Calculated properties

Task: estimate the r2SCAN meta-GGA result for ZnPtTaO6 (P42nm).
Answer: single-crystal elastic constant C11 235 GPa, single-crystal elastic constant C12 185 GPa, single-crystal elastic constant C13 159 GPa, single-crystal elastic constant C33 386 GPa, single-crystal elastic constant C44 71.1 GPa and single-crystal elastic constant C66 158 GPa

Task: estimate the r2SCAN meta-GGA result for Cu2PtMg (P4/mmm, No. 123).
Answer: single-crystal elastic constant C11 206 GPa, single-crystal elastic constant C12 112 GPa, single-crystal elastic constant C13 120 GPa, single-crystal elastic constant C33 207 GPa, single-crystal elastic constant C44 98.1 GPa and single-crystal elastic constant C66 81.2 GPa

Task: estimate the r2SCAN meta-GGA result for Zn5AuAg6 (Immm, No. 71).
Answer: single-crystal elastic constant C11 144 GPa, single-crystal elastic constant C12 106 GPa, single-crystal elastic constant C13 84.3 GPa, single-crystal elastic constant C22 112 GPa, single-crystal elastic constant C23 108 GPa and single-crystal elastic constant C33 140 GPa

Task: estimate the r2SCAN meta-GGA result for TiHfSc2N4 (P2/m, No. 10).
Answer: single-crystal elastic constant C44 189 GPa, single-crystal elastic constant C55 190 GPa, single-crystal elastic constant C66 188 GPa, single-crystal elastic constant C15 -8.3 GPa, single-crystal elastic constant C25 6.7 GPa and single-crystal elastic constant C35 0.8 GPa

Task: estimate the r2SCAN meta-GGA result for RbAg3Se2 (C2/m).
Answer: single-crystal elastic constant C11 63.3 GPa, single-crystal elastic constant C12 21.3 GPa, single-crystal elastic constant C13 21.9 GPa, single-crystal elastic constant C22 62.1 GPa, single-crystal elastic constant C23 22.3 GPa and single-crystal elastic constant C33 42.4 GPa

Task: estimate the r2SCAN meta-GGA result for AuMo2Ta3 (P4/mmm, No. 123).
Answer: single-crystal elastic constant C11 349 GPa, single-crystal elastic constant C12 179 GPa, single-crystal elastic constant C13 165 GPa, single-crystal elastic constant C33 308 GPa, single-crystal elastic constant C44 55.1 GPa and single-crystal elastic constant C66 47.8 GPa

Task: estimate the r2SCAN meta-GGA result for Zn2(HPO3)2·5H2O (P-1, No. 2).
Answer: single-crystal elastic constant C11 45.1 GPa, single-crystal elastic constant C12 15.3 GPa, single-crystal elastic constant C13 15.3 GPa, single-crystal elastic constant C22 41.6 GPa, single-crystal elastic constant C23 20.9 GPa and single-crystal elastic constant C33 65.3 GPa

Task: estimate the r2SCAN meta-GGA result for HfZr5C4 (C2/m).
Answer: single-crystal elastic constant C46 -1.2 GPa

Task: estimate the r2SCAN+rVV10 result for SbAsSe3 (Pnma).
Answer: single-crystal elastic constant C44 13.9 GPa, single-crystal elastic constant C55 11.6 GPa and single-crystal elastic constant C66 33.2 GPa

Q: What does r2SCAN meta-GGA give for PtPdTi (Pnma, No. 62)?
A: The single-crystal elastic constant C44 is 42.5 GPa, the single-crystal elastic constant C55 is 47.0 GPa and the single-crystal elastic constant C66 is 70.0 GPa.

Q: What does r2SCAN meta-GGA give for RhRu3 (P-6m2, No. 187)?
A: The single-crystal elastic constant C11 is 582 GPa, the single-crystal elastic constant C12 is 196 GPa, the single-crystal elastic constant C13 is 178 GPa, the single-crystal elastic constant C33 is 636 GPa and the single-crystal elastic constant C44 is 147 GPa.

Q: What does r2SCAN meta-GGA give for Sn4RhLi (I4/mcm, No. 140)?
A: The single-crystal elastic constant C11 is 153 GPa, the single-crystal elastic constant C12 is 33.9 GPa, the single-crystal elastic constant C13 is 31.4 GPa, the single-crystal elastic constant C33 is 141 GPa, the single-crystal elastic constant C44 is 38.2 GPa and the single-crystal elastic constant C66 is 53.0 GPa.

Q: What does r2SCAN meta-GGA give for perovskite LuGaO3 (Pnma)?
A: The single-crystal elastic constant C44 is 93.5 GPa, the single-crystal elastic constant C55 is 85.1 GPa and the single-crystal elastic constant C66 is 132 GPa.

Q: What does r2SCAN meta-GGA give for K4V2O19S4 (P-1, No. 2)?
A: The single-crystal elastic constant C44 is 10.6 GPa, the single-crystal elastic constant C55 is 12.4 GPa, the single-crystal elastic constant C66 is 9.6 GPa, the single-crystal elastic constant C14 is 0.4 GPa, the single-crystal elastic constant C15 is 2.2 GPa and the single-crystal elastic constant C16 is 1.2 GPa.

Q: What does r2SCAN meta-GGA give for LaScNi2Al4 (Amm2)?
A: The single-crystal elastic constant C11 is 156 GPa, the single-crystal elastic constant C12 is 80.9 GPa, the single-crystal elastic constant C13 is 61.5 GPa, the single-crystal elastic constant C22 is 169 GPa, the single-crystal elastic constant C23 is 64.8 GPa and the single-crystal elastic constant C33 is 80.4 GPa.

Q: What does r2SCAN meta-GGA give for Ca2CuP (Amm2)?
A: The single-crystal elastic constant C11 is 117 GPa, the single-crystal elastic constant C12 is 25.5 GPa, the single-crystal elastic constant C13 is 38.4 GPa, the single-crystal elastic constant C22 is 96.4 GPa, the single-crystal elastic constant C23 is 30.7 GPa and the single-crystal elastic constant C33 is 79.0 GPa.

Task: estimate the r2SCAN meta-GGA result for Ca3Zn4Al2 (C2/m).
Answer: single-crystal elastic constant C44 38.1 GPa, single-crystal elastic constant C55 21.0 GPa, single-crystal elastic constant C66 41.5 GPa, single-crystal elastic constant C15 -14.3 GPa, single-crystal elastic constant C25 6.4 GPa and single-crystal elastic constant C35 -14.2 GPa

Task: estimate the r2SCAN meta-GGA result for ZnGeAs2 (P-4m2).
Answer: single-crystal elastic constant C11 134 GPa, single-crystal elastic constant C12 24.1 GPa, single-crystal elastic constant C13 50.2 GPa, single-crystal elastic constant C33 112 GPa, single-crystal elastic constant C44 55.2 GPa and single-crystal elastic constant C66 29.7 GPa

Task: estimate the r2SCAN meta-GGA result for α-W2La2O9.
Answer: single-crystal elastic constant C11 220 GPa, single-crystal elastic constant C12 84.3 GPa, single-crystal elastic constant C13 73.1 GPa, single-crystal elastic constant C22 148 GPa, single-crystal elastic constant C23 67.1 GPa and single-crystal elastic constant C33 178 GPa

Q: What does r2SCAN meta-GGA give for In2AuPd2 (P4/mbm, No. 127) (remark: elastically unstable)?
A: The single-crystal elastic constant C11 is 104 GPa, the single-crystal elastic constant C12 is 175 GPa, the single-crystal elastic constant C13 is 110 GPa, the single-crystal elastic constant C33 is 119 GPa, the single-crystal elastic constant C44 is 52.4 GPa and the single-crystal elastic constant C66 is 35.2 GPa.

Q: What does r2SCAN meta-GGA give for RuZn2Ga (P21/m)?
A: The single-crystal elastic constant C11 is 213 GPa, the single-crystal elastic constant C12 is 125 GPa, the single-crystal elastic constant C13 is 73.1 GPa, the single-crystal elastic constant C22 is 257 GPa, the single-crystal elastic constant C23 is 101 GPa and the single-crystal elastic constant C33 is 286 GPa.

Task: estimate the r2SCAN meta-GGA result for orthorhombic niobium oxyphosphate.
Answer: single-crystal elastic constant C44 79.7 GPa, single-crystal elastic constant C55 59.0 GPa and single-crystal elastic constant C66 45.0 GPa

Task: estimate the r2SCAN meta-GGA result for Sm2Ta2O7Cl2 (C2/m).
Answer: single-crystal elastic constant C11 191 GPa, single-crystal elastic constant C12 66.5 GPa, single-crystal elastic constant C13 116 GPa, single-crystal elastic constant C22 342 GPa, single-crystal elastic constant C23 97.7 GPa and single-crystal elastic constant C33 255 GPa

Q: What does r2SCAN meta-GGA give for AlGaRh2Fe2Ti2 (P-4m2, No. 115)?
A: The single-crystal elastic constant C11 is 387 GPa, the single-crystal elastic constant C12 is 124 GPa, the single-crystal elastic constant C13 is 132 GPa, the single-crystal elastic constant C33 is 380 GPa, the single-crystal elastic constant C44 is 132 GPa and the single-crystal elastic constant C66 is 124 GPa.

Task: estimate the r2SCAN meta-GGA result for ordered YGa2.5Al0.5 (I4/mmm, No. 139).
Answer: single-crystal elastic constant C11 132 GPa, single-crystal elastic constant C12 43.3 GPa, single-crystal elastic constant C13 41.9 GPa, single-crystal elastic constant C33 143 GPa, single-crystal elastic constant C44 46.7 GPa and single-crystal elastic constant C66 47.7 GPa

Task: estimate the r2SCAN meta-GGA result for HfP2S6 (P42/m, No. 84).
Answer: single-crystal elastic constant C16 -0.5 GPa

Task: estimate the r2SCAN meta-GGA result for Pd4Ti2HfSb4 (I-42m, No. 121).
Answer: single-crystal elastic constant C11 157 GPa, single-crystal elastic constant C12 97.7 GPa, single-crystal elastic constant C13 95.6 GPa, single-crystal elastic constant C33 152 GPa, single-crystal elastic constant C44 50.3 GPa and single-crystal elastic constant C66 57.0 GPa

Q: What does r2SCAN meta-GGA give for K2CdCr2O8·2H2O (P-1)?
A: The single-crystal elastic constant C24 is 10.6 GPa, the single-crystal elastic constant C25 is 1.4 GPa, the single-crystal elastic constant C26 is 9.2 GPa, the single-crystal elastic constant C34 is 4.9 GPa, the single-crystal elastic constant C35 is -5.2 GPa and the single-crystal elastic constant C36 is -0.2 GPa.

Task: estimate the r2SCAN meta-GGA result for Al2ZnMn (I-4m2, No. 119).
Answer: single-crystal elastic constant C11 161 GPa, single-crystal elastic constant C12 61.6 GPa, single-crystal elastic constant C13 57.6 GPa, single-crystal elastic constant C33 204 GPa, single-crystal elastic constant C44 89.8 GPa and single-crystal elastic constant C66 97.6 GPa

Q: What does r2SCAN+rVV10 give for indium(I) chloride (Cmcm, No. 63)?
A: The single-crystal elastic constant C44 is 13.1 GPa, the single-crystal elastic constant C55 is 18.4 GPa and the single-crystal elastic constant C66 is 7.9 GPa.

Task: estimate the r2SCAN meta-GGA result for AgPd2RhBa8 (P2/m, No. 10).
Answer: single-crystal elastic constant C46 0.4 GPa

Q: What does r2SCAN+rVV10 give for Ag2GeTe3 (Imm2, No. 44)?
A: The single-crystal elastic constant C11 is 64.4 GPa, the single-crystal elastic constant C12 is 33.1 GPa, the single-crystal elastic constant C13 is 45.0 GPa, the single-crystal elastic constant C22 is 68.1 GPa, the single-crystal elastic constant C23 is 38.3 GPa and the single-crystal elastic constant C33 is 55.6 GPa.